Formula  Space group  System  Method  Remark  Density of states N(E) averaged over approximately EF ± 0.4 eV [states/eV per atom]
C4MoSiTi2  No. 156  germanium substitutional on carbon (next to 1 Si and 3 Ti), 1 of 16 replaced  r2SCAN  -  0.343
SrZn4Ge3  P4/mmm  Hf substituting for Sr, 12.5% Hf  PBEsol  -  0.238
AuC2SnZr4  No. 187  neutral tin vacancy, 32-atom supercell  PBEsol  -  0.644
ordered Sr0.5Ca0.5Bi3  No. 123  yttrium substitutional on strontium, 1 of 4 replaced  r2SCAN+rVV10  doubtful  0.526